Experiment gives ScAs (Fm-3m) a formation enthalpy of -65.2 kcal/mol, or -1.41 eV/atom (NaCl structure). With r²SCAN, we obtain for NaCl-type ScAs an E_form of -1.59 eV/atom.

With r²SCAN, we obtain for Fe13Ge2 in P-1 an E_form of -0.04 eV/atom.